WReS4 (P-3m1) by optB88-vdW (remark: doubtful) => average DOS within approximately ±0.4 eV of the Fermi level 0.442 states/eV per atom
ordered Sn0.25Si1.75C (P3m1) by AM05 => average DOS within approximately ±0.4 eV of the Fermi level 0.219 states/eV per atom
MgCo6Ge6 (P6/mmm), +3.6% uniaxial strain along [11-20], other dimensions held by PBEsol => average DOS within approximately ±0.4 eV of the Fermi level 0.646 states/eV per atom, strain energy per atom 14.10 meV atom⁻¹, uniaxial stress (tension positive) 9.708 GPa
Hf2ZrVO8 (Cmmm), -2.4% biaxial strain in the (001) plane by vdW-DF => average DOS within approximately ±0.4 eV of the Fermi level 0.237 states/eV per atom, spin polarization around the Fermi energy 99.32 %, largest on-site spin moment 0.982 μB, strain energy per atom 13.91 meV atom⁻¹, average of the two in-plane principal stresses (tension taken as positive) -8.115 GPa
TaNbC (Pm) by PBEsol => average DOS within approximately ±0.4 eV of the Fermi level 0.391 states/eV per atom
WTi3O8 (Cmmm) by r2SCAN (remark: doubtful) => average DOS within approximately ±0.4 eV of the Fermi level 0.382 states/eV per atom, spin polarization around the Fermi energy 62.64 %
Co6HfZr2Si6 (C2/m), +0.8% biaxial strain in the (001) plane by r2SCAN => average DOS within approximately ±0.4 eV of the Fermi level 0.513 states/eV per atom, strain energy per atom 2.115 meV atom⁻¹, average of the two in-plane principal stresses (tension taken as positive) 3.211 GPa
silver gallium telluride (Ama2) by PBE+D4 => average DOS within approximately ±0.4 eV of the Fermi level 0.162 states/eV per atom
tin ditelluride (Fd-3m) by PBEsol => average DOS within approximately ±0.4 eV of the Fermi level 0.679 states/eV per atom
Ti6CN5 (P2/m), -1.5% uniaxial strain along [010] by r2SCAN => average DOS within approximately ±0.4 eV of the Fermi level 0.378 states/eV per atom, strain energy per atom 3.401 meV atom⁻¹, uniaxial stress (tension positive) -7.219 GPa
Ta4Nb4SiCN4 (C222) by PBE => average DOS within approximately ±0.4 eV of the Fermi level 0.426 states/eV per atom
ordered Na0.5Li0.5Sn2O3 (P-3m1), on the lattice of NaLiTi4O6 by LDA (remark: doubtful) => average DOS within approximately ±0.4 eV of the Fermi level 0.281 states/eV per atom